Simulation summary

crystal, system, functional, remark, Ni 2p3/2 CLS relative to the substrate component [eV]
pristine (010) facet of Pnma NiSi (smallest lattice constant b), "surface Ni atom (bonded to 4 Si, and to Cl of the adsorbate; 0.2 Å above the adsorbate-free surface's top heavy atom) beside reacted WCl6 (split into Cl4W (on Ni and Si) and 2 × Cl (on Si)), coverage 0.89 per nm²", PBEsol ΔSCF on r2SCAN+rVV10 geometries, "its lab check passed, but had no case like this; the thin slab distorts; the surface is metastable, as it has a lower form; other products may be lower", -0.79